Computed values

IrRh2Co4Ni in I4/mmm | MACE-MPA-0 (machine-learned potential) | elastic Debye temperature θD: 475.4 K
Au₂GaSn₂ in Cmc2₁, #36 | DFT-PBEsol | elastic Debye temperature θD: 161.9 K
ordered Mg₀.₅Cd₀.₅Te in Pmn2₁, #31, (100) facet, 11.4 Å thick | optB88-vdW | γ_surf: 0.4 J m-2
ZrHf₂Se₅S in Cm, #8 | DFT (LDA) | reciprocal of the direction-averaged inverse hole effective mass: 0.287 m₀
TaSi₂ in P3₂12, #153, Be substitutional on Si (Be_Si), 1 out of 18 | DFT-r2SCAN | cell length a: 4.766 Å | cell length c: 6.557 Å | doped-site bond distance d_avg, averaged over the 14 nearest neighbours: 2.810 Å | ΔV/V (per-atom volumes): -0.564 %
Sr6AlInO2 in Fm-3m | HSEsol | calculated VBM–CBM gap: 0.0 eV
CaNi₄AsP₂ in P4/mmm, #123, neutral P-on-As antisite (P_As), 32 atoms per supercell | vdW-DF3-opt1 | density of states N(E) averaged over approximately EF ± 0.4 eV: 0.636 states/eV per atom
CsSnSb in C2/m, #12, neutral Sb vacancy defect (Vac_Sb), 36 atoms per supercell | DFT-r2SCAN | average outward movement of the atoms coordinating the defect site: -0.432 Å | maximum host-atom displacement: 0.577 Å
MoPd4 in R-3m, (10-11) surface, 9.5 Å film | r²SCAN+D3(BJ)-ATM | workfunction: 4.7 eV
WSi in P4/nmm, #129, Bi substitutional on Si (Bi_Si), 1 out of 16 | vdW-DF-C09 | density of states N(E) averaged over approximately EF ± 0.4 eV: 0.300 states/eV per atom
TiNb in I4/mmm, (110) surface, 4.9 Å film | DFT-HSE06 | workfunction: 3.4 eV
BaCa2Mg in P4/mmm, (110) surface, 11.1 Å film | r²SCAN+SOC | workfunction: 2.6 eV